With r²SCAN ΔSCF on HSE06 geometries, we obtain for an N atom (bonded to 2 Si at 1.73 to 1.76 Å and 1 Ga at 1.98 Å; 0.0 Å from the defect's centre; 1.3 Å into the amorphous Si3N4 from the interface at the Ga face (0001) of GaN) at an N dangling bond (backed by two Si and one Ga) (charge +1; 1.3 Å into the amorphous Si3N4 from the interface at the Ga face (0001) of GaN) in a stack of Si3N4 on the polar faces of GaN (remark: atoms' shifts narrowly missed their lab check; one small model of the interface; includes a wider rearrangement of the stack) a N 1s BE shift vs. the same atom without the defect of -1.01 eV.
With RPBE ΔSCF on r²SCAN+rVV10 geometries, we obtain for an N atom (in C2H6N; bonded to 2 C, and to 2 Re of the surface) of the adsorbed product of the step SiMe3(NMe2) → SiMe3* + NMe2* on bare (0001)-oriented rhenium surface (surface coverage 0.95 nm⁻²) (remark: not checked against measurements; the product may have lower forms) a core-level N 1s binding-energy shift (relative to N bonded to 2 C and Si in gaseous SiMe3(NMe2), after adding the adsorbate-free surface's work function) of -0.30 eV.
With PBEsol ΔSCF on r²SCAN+rVV10 geometries, we obtain for an N atom (in NH2; bonded to 2 H, and to Ti of the surface) of the adsorbed product of the step NH3 → NH2* + H* (NH3 dissociates at a bond to H) on clean (100) surface of TiN (surface coverage 0.86 nm⁻²) (remark: not checked against measurements; the program warned about the relaxation's electronic state; the product may have lower forms) a work-function-corrected N 1s binding energy shift vs. N with 3 bonded H neighbours in NH3 vapour (Φ of the adsorbate-free surface added) of -5.26 eV.
Calculations on the Al-Cd pair (Al_Ga–Cd_Ga) in wurtzite GaN (P6_3mc, no. 186) (charge -1, atom: N with 1 Al at 1.84 Å, 2 Ga at 1.90 to 1.91 Å and 1 Cd at 2.19 Å, 1.8 Å from the defect) with HSE06 ΔSCF on r²SCAN geometries (remark: such values missed their lab check) yield an E_B(N 1s) − E_B(N 1s, perfect crystal) of -1.15 eV.
Calculations on the B-C pair (B_N–C_N) in h-BN (at the measured lattice, charge +1, atom: N with 3 B at 1.45 to 1.49 Å, 2.8 Å from the defect) with HSE06 ΔSCF on r²SCAN geometries (remark: such values missed their lab check) yield an E_B(N 1s) − E_B(N 1s, perfect crystal) of 1.28 eV.
Calculations on an N atom (bonded to 3 Si, and to Ti of the surface) of intact adsorbed trisilylamine on hydroxylated anatase TiO2(001), with 4.7 terminal OH per nm² (coverage 0.78 per nm²) with HSE06 ΔSCF on r²SCAN+rVV10 geometries (remark: not checked against measurements; the real surface's full reconstruction is left out) yield an E_B(N 1s) − E_B(N 1s of N bonded to 3 Si in gas-phase SiH3(NSi2H6)) of -0.63 eV.
Calculations on an N atom (in a molecule with no bond to the surface; bonded to 3 C) of intact adsorbed NEt3 on bare Cu(111) (coverage 1.14 per nm²) with r²SCAN ΔSCF on r²SCAN+rVV10 geometries (remark: not checked against measurements; a charge-transfer final state, so the main line may lie higher) yield a core-level N 1s binding-energy shift (relative to N bonded to 3 C in gaseous NEt3, after adding the adsorbate-free surface's work function) of -0.41 eV and a final-state (screening) part of the N 1s shift (relative to N bonded to 3 C in gaseous NEt3, after adding the adsorbate-free surface's work function) of -2.39 eV.
Calculations on an N atom (in C12H30HfN3; bonded to 2 C and Hf; one of 3 alike) of the adsorbed product of the step O-H* + Hf(NEt2)4 → O-Hf(NEt2)3* + HNEt2 on α-cristobalite SiO2(101) with 4.9 single silanols per nm² (coverage 0.61 per nm²) with PBEsol ΔSCF on r²SCAN+rVV10 geometries (remark: not checked against measurements; the product may have lower forms) yield a core-level shift of N 1s, referenced to N bonded to 2 C and Hf in isolated gas-phase Hf(NEt2)4 of 0.21 eV.
Calculations on an N atom (bonded to 2 C and Si, and to Si of the surface) of intact adsorbed SiH3(NEt2) on bare (010) surface of NiSi (space group Pnma, b < a and b < c) (surface coverage 0.89 nm⁻²) with PBEsol ΔSCF on r²SCAN+rVV10 geometries (remark: not checked against measurements; the thin slab distorts; the surface is metastable, as it has a lower form) yield a core-level N 1s binding-energy shift (relative to N bonded to 2 C and Si in gaseous SiH3(NEt2), after adding the adsorbate-free surface's work function) of 0.56 eV.
Calculations on Y on Al's site next to interstitial N in wurtzite AlN (P63mc) (charge -1, atom: N with 1 N at 1.49 Å, 2 Al at 1.76 to 1.87 Å and 1 Y at 2.19 Å, part of the defect) with HSE06 ΔSCF on r²SCAN geometries (remark: such values missed their lab check) yield an E_B(N 1s) − E_B(N 1s, perfect crystal) of -0.93 eV.
Calculations on N on O's site next to P on Si's site in HfSiO4 (I41/amd) (charge -2, atom: N with 1 P at 1.56 Å and 2 Hf at 2.11 to 2.14 Å, part of the defect) with r²SCAN ΔSCF (remark: such values missed their lab check) yield a N 1s core-level binding energy shift relative to substitutional N on the O site in charge state -1 of 0.27 eV, an initial-state component of the N 1s XPS chemical shift, referenced to nitrogen substituting for oxygen in the -1 charge state of 0.24 eV and a final-state relaxation contribution to the N 1s BE shift (reference: N on the O sublattice at charge -1) of 0.03 eV.
With PBEsol ΔSCF on r²SCAN+rVV10 geometries, we obtain for an N atom (bonded to 2 C and Hf, and to In of the surface; one of 2 alike) of intact adsorbed HfCp(NMe2)3 on clean bixbyite In2O3(111) surface (surface coverage 0.56 nm⁻²) (remark: not checked against measurements; at best metastable, as a reacted form is lower) a nitrogen 1s core-electron binding-energy shift relative to N bonded to 2 C and Hf in gaseous HfCp(NMe2)3, averaged over 3 such atoms of 0.82 eV.
With HSE06 ΔSCF on r²SCAN+rVV10 geometries, we obtain for an N atom (in C4H13HfN2O; bonded to 2 C and Hf, and to Zr of the surface) of the adsorbed product of the step O-Hf(NMe2)3* + H2O → O-Hf(NMe2)2(OH)* + HNMe2 (earlier: Hf(NMe2)4 binds at O-H and loses NMe2 as HNMe2) on OH-terminated m-ZrO2(-111) (4.5 bridging OH nm⁻²) (surface coverage 0.75 nm⁻²) (remark: not checked against measurements; the product may have lower forms) a ΔE_B(N 1s) vs. N bonded to 2 C and 1 Hf in Hf(NMe2)4(g) of -0.25 eV.
With PBEsol ΔSCF on r²SCAN+rVV10 geometries, we obtain for an N atom (bonded to 2 C and Hf) of intact adsorbed HfCp(NMe2)3 on Mo(110)-(2×1)-O (θ = 1/2, 3-fold hollow sites) (surface coverage 0.89 nm⁻²) (remark: not checked against measurements; at best metastable, as a reacted form is lower; the hole is probably overscreened in this small cell) a core-level N 1s binding-energy shift (relative to N bonded to 2 C and Hf in gaseous HfCp(NMe2)3, a mean over 3 such atoms, after adding the adsorbate-free surface's work function) of 0.09 eV.
With HSE06 ΔSCF on r²SCAN+rVV10 geometries, we obtain for an N atom (bonded to 2 C and Zr; one of 3 alike) of intact adsorbed Zr(NEtMe)4 on a-Al2O3 (7.2 OH/nm²) (surface coverage 0.45 nm⁻²) (remark: not checked against measurements; one small patch, and a learned potential made the glass; the surface is metastable, as it has a lower form; at best metastable, as a reacted form is lower; a bond of the surface opens) a N 1s CLS vs. N bonded to 2 C and Zr in gaseous tetrakis(ethylmethylamido)zirconium(IV) of 0.29 eV.
With PBEsol ΔSCF on r²SCAN+rVV10 geometries, we obtain for an N atom (in C9H17N2Zr; bonded to 2 C and Zr, and to Ge of the surface) of the adsorbed product of the step ZrCp(NMe2)3 → Zr(C5H5)(NMe2)2* + NMe2* on bare Ge(100), with buckled dimers (p(2×2)) (coverage 0.78 per nm²) (remark: not checked against measurements; the product may have lower forms) a ΔBE N 1s vs. isolated ZrCp(NMe2)3 molecule (N bonded to 2 C and Zr, 3-atom average) of 0.84 eV.
With r²SCAN ΔSCF on r²SCAN+rVV10 geometries, we obtain for an N atom (in C11H24N3Zr; bonded to 2 C and Zr, and to Hf of the surface) of reacted ZrCp(NMe2)3 (turned into C11H24N3Zr (with H from the slab, on Hf and O)) on hydroxylated monoclinic HfO2(001), with 7.6 bridging OH per nm² (coverage 0.95 per nm²) (remark: not checked against measurements; other products may be lower) a ΔBE N 1s vs. isolated ZrCp(NMe2)3 molecule (N bonded to 2 C and Zr, 3-atom average) of 0.16 eV, an initial-state part of the N 1s shift (relative to N bonded to 2 C and Zr in gaseous ZrCp(NMe2)3, a mean over 3 such atoms) of 1.20 eV and a final-state (screening) part of the N 1s shift (relative to N bonded to 2 C and Zr in gaseous ZrCp(NMe2)3, a mean over 3 such atoms) of -1.04 eV.
Calculations on an N atom (bonded to 2 C and Al) of intact adsorbed Al(NMe2)3 on bare Ir(111) (coverage 0.98 per nm²) with PBEsol ΔSCF on r²SCAN+rVV10 geometries (remark: not checked against measurements) yield a core-level N 1s binding-energy shift (relative to N bonded to 2 C and Al in gaseous Al(NMe2)3, after adding the adsorbate-free surface's work function) of -0.73 eV.
Calculations on an N atom (in a molecule with no bond to the surface; bonded to 2 N) of intact adsorbed benzotriazole on 1 ML H(fcc)/Ru(0001) (surface coverage 0.99 nm⁻²) with RPBE ΔSCF on r²SCAN+rVV10 geometries (remark: not checked against measurements; a charge-transfer final state, so the main line may lie higher) yield a core-level N 1s binding-energy shift (relative to N bonded to 2 N in gaseous benzotriazole, after adding the adsorbate-free surface's work function) of -1.62 eV.
With PBEsol ΔSCF on HSE06 geometries, we obtain for an N atom (bonded to 1 Al at 1.93 Å, 1 Si at 1.97 Å and 3 Ga at 1.97 to 2.31 Å; bonded to the added Si; 3.6 Å into the Al0.25Ga0.75N from the interface at the metal face (0001) of Al0.25Ga0.75N) at a Ga dangling bond (backed by three N) with Si in place of the Ga (charge +2; 1.6 Å into the Al0.25Ga0.75N from the interface at the metal face (0001) of Al0.25Ga0.75N) in a stack of Al0.25Ga0.75N capped with SiO2 on its polar surfaces (remark: atoms' shifts narrowly missed their lab check; one small model of the interface) a N 1s core-level shift relative to the mean binding energy inside defect-free Al0.25Ga0.75N of 1.38 eV, an initial-state N 1s CLS vs. the mean line of the defect-free Al0.25Ga0.75N interior of 1.42 eV and a screening contribution to the N 1s core-level shift, referenced to the average inside the Al0.25Ga0.75N without the defect of -0.04 eV.
Calculations on an N atom (in C6H18N3Sn; bonded to 2 C and Sn; one of 3 alike) of the adsorbed product of the step Si-H* + Sn(NMe2)4 → Si-Sn(NMe2)3* + HNMe2 on dimerized (100) surface of Si0.5Ge0.5 with (2×1) periodicity and one hydrogen atom adsorbed on each dimer atom (surface coverage 0.82 nm⁻²) with HSE06 ΔSCF on r²SCAN+rVV10 geometries (remark: not checked against measurements; one random arrangement of the alloy; the product may have lower forms) yield a nitrogen 1s binding energy minus that of nitrogen bonded to 2 carbon atoms and one tin atom in gaseous Sn(NMe2)4 of -1.40 eV.
With PBEsol ΔSCF on r²SCAN geometries, we obtain for an N atom (bonded to 5 Ti at 2.05 to 2.16 Å and 1 La at 2.42 Å; bonded to the added La; 1.1 Å into the electrode from the electrode's outer plane that the polarization points towards) at La on Ti's site (0.3 Å outside the electrode's outer plane that the polarization points towards) in a stack of orthorhombic-phase Hf0.5Zr0.5O2 with TiN(111) top and bottom electrodes and 5.6 O atoms added per nm² (remark: atoms' shifts narrowly missed their lab check; one small model of the interface; the oxide has a head-to-head domain wall) a N 1s BE shift vs. the same atom without the defect of -0.51 eV, an initial-state term of ΔE_B(N 1s) relative to the same atom in the defect-free model of -0.42 eV and a N 1s ΔBE, final-state part (with defect minus without, same atom) of -0.09 eV.
With r²SCAN ΔSCF, we obtain for an N atom (bonded to 6 Ti at 2.10 to 2.12 Å; 3.0 Å from the defect's centre; 2.1 Å into the electrode from the electrode's other outer plane) at O on N's site (4.2 Å into the electrode from the electrode's outer plane) in a stack of amorphous Al2O3 between TiN(001) electrodes (remark: atoms' shifts narrowly missed their lab check; one small model of the interface; the stack has a lower, rebuilt form) a N 1s BE shift vs. the same atom without the defect of 0.10 eV.
With PBEsol ΔSCF on r²SCAN+rVV10 geometries, we obtain for an N atom (in C10H30N5Ta; bonded to 2 C and Ta, and to Ga of the surface; one of 2 alike) of reacted Ta(NMe2)5 (split into C8H24N4Ta (on Ga and O) and C2H6N (on Ga)) on clean amorphous InGaZnO4 surface (surface coverage 0.86 nm⁻²) (remark: not checked against measurements; one small patch, and a learned potential made the glass; other products may be lower) a N 1s binding energy shift with respect to N bonded to 2 C and Ta in gaseous pentakis(dimethylamido)tantalum, average of 5 such atoms of 1.25 eV.
With HSE06 ΔSCF, we obtain for an N atom (bonded to 3 Ga at 1.85 to 1.86 Å; 0.0 Å from the defect's centre; 1.1 Å into the GaN from the interface at the N face (000-1) of GaN) at an N dangling bond (backed by three Ga) (charge -1; 1.1 Å into the GaN from the interface at the N face (000-1) of GaN) in a stack of HfO2 on (0001)-oriented GaN (remark: atoms' shifts narrowly missed their lab check; one small model of the interface) a N 1s BE shift vs. the same atom without the defect of -2.09 eV.
With PBEsol ΔSCF on r²SCAN+rVV10 geometries, we obtain for an N atom (in C6H18N3Ti; bonded to 2 C and Ti; one of 3 alike) of reacted Ti(NMe2)4 (split into C6H18FN3Ti (with F from the slab, with no bond to the surface) and C2H6N (on Si)) on Si(100)-(2×1), with one F on each dimer atom (coverage 0.85 per nm²) (remark: not checked against measurements; other products may be lower) a N 1s BE shift (ref. N bonded to 2 C and Ti in TDMAT gas) of 0.84 eV.
Calculations on an N atom (bonded to 2 H and N, and to Zn of the surface; donating an H bond to O; one of 2 alike) of intact adsorbed N2H4 on hydroxylated wurtzite ZnO(0001), with 5.6 bridging OH per nm² (coverage 0.92 per nm²) with r²SCAN ΔSCF on r²SCAN+rVV10 geometries (remark: not checked against measurements; the slab has an unscreened polarization field; a bond of the surface opens) yield a N 1s CLS vs. the N site with 2 H and one N as bonded neighbors in gas-phase N2H4 of -1.77 eV, an initial-state contribution to the N 1s core-level shift relative to N bonded to 2 H and N in gas-phase N2H4 of 0.45 eV and a ΔBE_final-state(N 1s) vs. N bonded to 2 H and N in N2H4(g) of -2.22 eV.
Calculations on an N atom (bonded to 3 Si at 1.75 to 1.88 Å; 2.9 Å from the defect's centre; 2.0 Å into the amorphous Si4O5N2 from the interface) at an N vacancy (charge 0; spin moment 1 μB; 1.6 Å into the amorphous Si4O5N2 from the interface) in a stack of Si4O5N2 on Si(001) with PBEsol ΔSCF on HSE06 geometries (remark: atoms' shifts narrowly missed their lab check; one small model of the interface; the mean of any spin-split line; the carrier is trapped on other atoms nearby) yield a N 1s BE shift vs. the same atom without the defect of 0.07 eV.